Simulation summary

Formula; Symmetry; Case; Method; Remark; ΔH_f [eV/atom]; experimental value
1T-LiTiS2; P-3m1; -; mBEEF; doubtful: it includes the strain energy of another functional's geometry; -1.55; -
Au5Sn; R32; -; DFT-PBEsol; -; -0.06; formation enthalpy -34.8 kJ/mol (ζ′, hcp)
tetragonal Ag8InSbBi2; P-4m2, #115; 2/2 superlattice; PET-OMAD-S (machine-learned potential); -; 0.05; -
L12 TaRh3; Pm-3m, #221; -; SevenNet-0 (machine-learned potential); -; -0.61; -
trigonal Ca6Sn2O; P-3m1, #164; -; SOGGA; -; -1.11; -
tetragonal Co4CuAg; P4/nmm, #129; 2/2 superlattice; DFT-r2SCAN; doubtful: it includes the strain energy of another functional's geometry; 0.22; -
MnCu4ZnIn2; P4/mmm; -; DFT-PBEsol; -; 0.06; -
ZrRu2Si2; I4/mmm; -; DFT-r2SCAN; -; -0.84; -
BaAgBi; P63/mmc; -; DFT-r2SCAN; -; -0.79; -
rhombohedral ordered Ta1.5Nb1.5Pt; R32, #155; 1/1 superlattice; DFT-r2SCAN; -; -0.46; -
orthorhombic NbPd2; Immm, #71; -; WC; -; -0.46; -
orthorhombic GdScCu4; Pmna, #53; 2/2 superlattice; DFT-PBEsol; -; -0.21; -
hexagonal Ba2CuAgSb2; P-6m2, #187; 1/1 superlattice; r2SCAN+D3(BJ); doubtful: it includes the strain energy of another functional's geometry; -0.85; -
cubic Cu3Li; Pm-3m, #221; -; LAK; doubtful: it includes the strain energy of another functional's geometry; 0.01; -
cubic PtGe2; Fm-3m, #225; -; RPA@r2SCAN; -; -0.23; -
trigonal Pd2CuNiIn4Bi2; P3m1, #156; 1/1 superlattice; DFT-r2SCAN; -; -0.14; -